Simulation summary

When Y2Ir3Si5 (space group Ibam) (crystal structure from r2SCAN, cell edges c, a, b in order of increasing length) is calculated with r²SCAN + Boltzmann transport with a constant mean free path (remark: this method missed its lab check; the bands' parts of the mean Hall coefficient nearly cancel, so unequal scattering could change even its sign), the 1/(e·abs(mean R_H)) at 295 K is 6.07 ×10²² cm⁻³ and the μ_H/λ at 295 K (mean free path λ in nm) is 0.350 cm²/(V s).
When Mg3Pt2Al (space group Fd-3m) (geometry optimized at the r²SCAN level) is calculated with LAK + Boltzmann transport with a constant mean free path (remark: the same calculation in r2SCAN missed its lab check), the 1/(e·abs(mean R_H)) at 295 K is 5.68 ×10²² cm⁻³ and the μ_H/λ at 295 K (mean free path λ in nm) is 0.621 cm²/(V s).
We ran r²SCAN + Boltzmann transport with a constant mean free path on Ta3Be2 (space group P4/mbm) (r2SCAN structure) (remark: this method missed its lab check) and found that its 1/(e·abs(mean R_H)) at 295 K is 4.18 ×10²² cm⁻³ and its μ_H/λ at 295 K (mean free path λ in nm) is 1.57 cm²/(V s).
When LaIr3Ge2 (space group P6/mmm) (geometry optimized at the r²SCAN level) is calculated with r²SCAN + Boltzmann transport with a constant mean free path (remark: this method missed its lab check; so anisotropic that a polycrystal's value can lie far from the mean), the 1/(e·abs(mean R_H)) at 295 K is 2.78 ×10²² cm⁻³ and the μ_H/λ at 295 K (mean free path λ in nm) is 1.33 cm²/(V s).
When TaCoB2 (space group Pnma) (at the r2SCAN equilibrium geometry, lattice constants ordered b < a < c) is calculated with LAK + Boltzmann transport with a constant mean free path (remark: the same calculation in r2SCAN missed its lab check), the 1/(e·abs(mean R_H)) at 295 K is 0.963 ×10²² cm⁻³ and the μ_H/λ at 295 K (mean free path λ in nm) is 2.10 cm²/(V s).
When HfReSi (space group P-62m) (geometry optimized at the r²SCAN level) is calculated with HSE06 + Boltzmann transport with a constant mean free path (remark: the same calculation in r2SCAN missed its lab check; so anisotropic that a polycrystal's value can lie far from the mean), the 1/(e·abs(mean R_H)) at 295 K is 0.425 ×10²² cm⁻³ and the μ_H/λ at 295 K (mean free path λ in nm) is 4.09 cm²/(V s).
We ran LAK + Boltzmann transport with a constant mean free path on K2Hg7 (space group P-3m1) (r2SCAN structure) (remark: the same calculation in r2SCAN missed its lab check) and found that its 1/(e·abs(mean R_H)) at 295 K is 5.60 ×10²² cm⁻³ and its μ_H/λ at 295 K (mean free path λ in nm) is 0.412 cm²/(V s).
When Mo3B2 (space group P4/mbm) (r2SCAN structure) is calculated with r²SCAN + SOC + Boltzmann transport with a constant mean free path (remark: the same calculation in r2SCAN missed its lab check), the 1/(e·abs(mean R_H)) at 295 K is 5.60 ×10²² cm⁻³ and the μ_H/λ at 295 K (mean free path λ in nm) is 1.23 cm²/(V s).
When La2Ir7 (space group R-3m) (geometry optimized at the r²SCAN level) is calculated with LAK + Boltzmann transport with a constant mean free path (remark: the same calculation in r2SCAN missed its lab check), the 1/(e·abs(mean R_H)) at 295 K is 2.95 ×10²² cm⁻³ and the μ_H/λ at 295 K (mean free path λ in nm) is 1.30 cm²/(V s).
When L10 PdHg (geometry optimized at the r²SCAN level) is calculated with r²SCAN + Boltzmann transport with a constant mean free path (remark: this method missed its lab check; the bands' parts of the mean Hall coefficient nearly cancel, so unequal scattering could change even its sign), the 1/(e·abs(mean R_H)) at 295 K is 35.1 ×10²² cm⁻³ and the μ_H/λ at 295 K (mean free path λ in nm) is 0.142 cm²/(V s).
When NbIrSi (space group Pnma) (at the r2SCAN equilibrium geometry, lattice constants ordered b < a < c) is calculated with r²SCAN + SOC + Boltzmann transport with a constant mean free path (remark: the same calculation in r2SCAN missed its lab check), the 1/(e·abs(mean R_H)) at 295 K is 1.53 ×10²² cm⁻³ and the μ_H/λ at 295 K (mean free path λ in nm) is 0.799 cm²/(V s).
We ran r²SCAN + SOC + Boltzmann transport with a constant mean free path on YCu2Ge2 (space group I4/mmm) (geometry optimized at the r²SCAN level) (remark: the same calculation in r2SCAN missed its lab check) and found that its 1/(e·abs(mean R_H)) at 295 K is 1.80 ×10²² cm⁻³ and its μ_H/λ at 295 K (mean free path λ in nm) is 1.93 cm²/(V s).
We ran r²SCAN + Boltzmann transport with a constant mean free path on Ba3Cd2Sb4 (space group C2/m) (r2SCAN-relaxed structure, b < c < a) (remark: this method missed its lab check; without dispersion, so weakly bound layers or chains may lie too far apart; its Fermi surface is small, so slight doping could change this greatly; so anisotropic that a polycrystal's value can lie far from the mean) and found that its 1/(e·abs(mean R_H)) at 295 K is 0.0808 ×10²² cm⁻³ and its μ_H/λ at 295 K (mean free path λ in nm) is 4.50 cm²/(V s).
We ran r²SCAN + SOC + Boltzmann transport with a constant mean free path on C15 TaV2 (geometry optimized at the r²SCAN level) (remark: the same calculation in r2SCAN missed its lab check) and found that its 1/(e·abs(mean R_H)) at 295 K is 3.14 ×10²² cm⁻³ and its μ_H/λ at 295 K (mean free path λ in nm) is 1.85 cm²/(V s).
We ran HSE06 + Boltzmann transport with a constant mean free path on Mg3TiNi2 (space group Fd-3m) (r2SCAN structure) (remark: the same calculation in r2SCAN missed its lab check) and found that its 1/(e·abs(mean R_H)) at 295 K is 2.35 ×10²² cm⁻³ and its μ_H/λ at 295 K (mean free path λ in nm) is 1.15 cm²/(V s).
When La3TlC (space group Pm-3m) (r2SCAN structure) is calculated with r²SCAN + Boltzmann transport with a constant mean free path (remark: this method missed its lab check; the bands' parts of the mean Hall coefficient nearly cancel, so unequal scattering could change even its sign), the 1/(e·abs(mean R_H)) at 295 K is 0.906 ×10²² cm⁻³ and the μ_H/λ at 295 K (mean free path λ in nm) is 1.99 cm²/(V s).
We ran LAK + Boltzmann transport with a constant mean free path on Nb2B3 (space group Cmcm) (r2SCAN structure, axes c < a < b) (remark: the same calculation in r2SCAN missed its lab check) and found that its 1/(e·abs(mean R_H)) at 295 K is 12.8 ×10²² cm⁻³ and its μ_H/λ at 295 K (mean free path λ in nm) is 0.450 cm²/(V s).
We ran PBEsol + Boltzmann transport with a constant mean free path on hexagonal BaTiSe3 (geometry optimized at the r²SCAN level) (remark: the same calculation in r2SCAN missed its lab check; without dispersion, so weakly bound layers or chains may lie too far apart; so anisotropic that a polycrystal's value can lie far from the mean) and found that its 1/(e·abs(mean R_H)) at 295 K is 0.165 ×10²² cm⁻³ and its μ_H/λ at 295 K (mean free path λ in nm) is 6.74 cm²/(V s).
When Pt5CdP (space group P4/mmm) (r2SCAN structure) is calculated with HSE06 + Boltzmann transport with a constant mean free path (remark: the same calculation in r2SCAN missed its lab check), the 1/(e·abs(mean R_H)) at 295 K is 1.64 ×10²² cm⁻³ and the μ_H/λ at 295 K (mean free path λ in nm) is 2.30 cm²/(V s).
When LaIrSi3 (space group I4mm) (geometry optimized at the r²SCAN level) is calculated with HSE06 + Boltzmann transport with a constant mean free path (remark: the same calculation in r2SCAN missed its lab check), the 1/(e·abs(mean R_H)) at 295 K is 4.65 ×10²² cm⁻³ and the μ_H/λ at 295 K (mean free path λ in nm) is 0.674 cm²/(V s).
When Li2Sb (space group P-62c) (r2SCAN structure) is calculated with HSE06 + Boltzmann transport with a constant mean free path (remark: the same calculation in r2SCAN missed its lab check; this method found a gap on its coarse mesh, which may be false; may not be converged; so anisotropic that a polycrystal's value can lie far from the mean), the 1/(e·abs(mean R_H)) at 295 K is 1.23 ×10²² cm⁻³ and the μ_H/λ at 295 K (mean free path λ in nm) is 0.881 cm²/(V s).
We ran HSE06 + Boltzmann transport with a constant mean free path on D019 Mg0.75Cd0.25 (geometry optimized at the r²SCAN level) (remark: the same calculation in r2SCAN missed its lab check) and found that its 1/(e·abs(mean R_H)) at 295 K is 3.03 ×10²² cm⁻³ and its μ_H/λ at 295 K (mean free path λ in nm) is 1.42 cm²/(V s).
We ran PBEsol + Boltzmann transport with a constant mean free path on Pd5ZnP (space group P4/mmm) (r2SCAN structure) (remark: the same calculation in r2SCAN missed its lab check) and found that its 1/(e·abs(mean R_H)) at 295 K is 2.03 ×10²² cm⁻³ and its μ_H/λ at 295 K (mean free path λ in nm) is 2.09 cm²/(V s).
We ran LAK + Boltzmann transport with a constant mean free path on YAg2 (space group I4/mmm) (geometry optimized at the r²SCAN level) (remark: the same calculation in r2SCAN missed its lab check) and found that its 1/(e·abs(mean R_H)) at 295 K is 11.6 ×10²² cm⁻³ and its μ_H/λ at 295 K (mean free path λ in nm) is 0.321 cm²/(V s).
We ran r²SCAN + Boltzmann transport with a constant mean free path on TlBi2 (space group P6/mmm) (geometry optimized at the r²SCAN level) (remark: this method missed its lab check; without dispersion, so weakly bound layers or chains may lie too far apart; the lattice has imaginary phonons at 295 K in one or more functionals) and found that its 1/(e·abs(mean R_H)) at 295 K is 3.02 ×10²² cm⁻³ and its μ_H/λ at 295 K (mean free path λ in nm) is 1.96 cm²/(V s).
When LaMgSi2 (space group I41/amd) (geometry optimized at the r²SCAN level) is calculated with HSE06 + Boltzmann transport with a constant mean free path (remark: the same calculation in r2SCAN missed its lab check; so anisotropic that a polycrystal's value can lie far from the mean), the 1/(e·abs(mean R_H)) at 295 K is 1.89 ×10²² cm⁻³ and the μ_H/λ at 295 K (mean free path λ in nm) is 1.01 cm²/(V s).
We ran r²SCAN + SOC + Boltzmann transport with a constant mean free path on MoZn7 (space group Fm-3m) (geometry optimized at the r²SCAN level) (remark: the same calculation in r2SCAN missed its lab check) and found that its 1/(e·abs(mean R_H)) at 295 K is 2.39 ×10²² cm⁻³ and its μ_H/λ at 295 K (mean free path λ in nm) is 1.59 cm²/(V s).
When CsCu4Se3 (space group P4/mmm) (geometry optimized at the r²SCAN level) is calculated with HSE06 + Boltzmann transport with a constant mean free path (remark: the same calculation in r2SCAN missed its lab check; so anisotropic that a polycrystal's value can lie far from the mean), the 1/(e·abs(mean R_H)) at 295 K is 0.657 ×10²² cm⁻³ and the μ_H/λ at 295 K (mean free path λ in nm) is 2.87 cm²/(V s).
When ReGe2 (space group C2/m) (r2SCAN-relaxed structure, b < c < a) is calculated with LAK + Boltzmann transport with a constant mean free path (remark: the same calculation in r2SCAN missed its lab check; so anisotropic that a polycrystal's value can lie far from the mean), the 1/(e·abs(mean R_H)) at 295 K is 4.64 ×10²² cm⁻³ and the μ_H/λ at 295 K (mean free path λ in nm) is 0.317 cm²/(V s).
When HfSiSe (space group P4/nmm) (r2SCAN structure) is calculated with r²SCAN + Boltzmann transport with a constant mean free path (remark: this method missed its lab check; so anisotropic that a polycrystal's value can lie far from the mean), the 1/(e·abs(mean R_H)) at 295 K is 0.339 ×10²² cm⁻³ and the μ_H/λ at 295 K (mean free path λ in nm) is 5.85 cm²/(V s).
We ran r²SCAN + SOC + Boltzmann transport with a constant mean free path on HfOsGe (space group P-62m) (geometry optimized at the r²SCAN level) (remark: the same calculation in r2SCAN missed its lab check; so anisotropic that a polycrystal's value can lie far from the mean) and found that its 1/(e·abs(mean R_H)) at 295 K is 1.09 ×10²² cm⁻³.
When Ca4In2N (space group I41/amd) (r2SCAN structure) is calculated with PBEsol + Boltzmann transport with a constant mean free path (remark: the same calculation in r2SCAN missed its lab check; so anisotropic that a polycrystal's value can lie far from the mean), the 1/(e·abs(mean R_H)) at 295 K is 0.443 ×10²² cm⁻³ and the μ_H/λ at 295 K (mean free path λ in nm) is 4.03 cm²/(V s).